Zn2Hg2BeTe5 in R3m by DFT-PBEsol (remark: doubtful: the gap is so narrow that the bands may be crossed or inverted) → calculated min. direct gap 0.126 eV
ZnMg5O6 in P-6m2 by DFT (LDA) → calculated min. direct gap 3.042 eV
Mo3S3Se2Te in Cm, +0.75% equibiaxial strain in (001) by GFN1-xTB (tight binding) (remark: doubtful: it relaxed to a cell whose proportions differ from the given one's by over 8%) → calculated min. direct gap 1.245 eV
N4S5 in P21 by HSE06+D3(BJ) → calculated min. direct gap 1.745 eV
Pb3SnSeTe3 in P4/mmm, +1% biaxial strain in the (001) plane by HISS+SOC → calculated min. direct gap 0.410 eV, energy relative to the unstrained structure 2.623 meV atom⁻¹, mean in-plane stress σ_∥ (positive = tensile) 1.253 GPa
In3BP4 in Pmm2 by WC → calculated min. direct gap 0.484 eV
ZrCd2O4 in Imma, in the Mg2ZrO4 lattice by HISS → calculated min. direct gap 4.904 eV
LaBa2SbO6 in R-3 by DFT-r2SCAN → calculated min. direct gap 4.910 eV
ordered Zn0.25Hg0.75S in R3m by DFT-HSE06 → calculated min. direct gap 0.820 eV
Mg2SeTe in P4/mmm by DFT-HSE06 → calculated min. direct gap 1.651 eV
Ga5In3Se5S3 in P3m1 by HSE06+D3(BJ) → calculated min. direct gap 1.630 eV
ordered Cd0.75Hg0.25Te in R3m by DFT-HSE06 → calculated min. direct gap 0.905 eV; vs observed: Cd0.75Hg0.25Te (alloy, F-43m): optical gap 1.15 eV (film, electrodeposited as x = 0.72, annealed at 300 C with Hg loss, optical absorption)
LaK2RbCl6 in R3, +1.5% axial strain in the [0001] direction by rev-vdW-DF2 → calculated min. direct gap 4.642 eV
Zn2MgSSe2 in Imm2 by DFT-PBEsol → calculated min. direct gap 1.686 eV
AlAuYLi in F-43m by DFT-r2SCAN → calculated min. direct gap 1.232 eV
Ga4MgO7 in C2/c by DD-r2SCANH → calculated min. direct gap 6.193 eV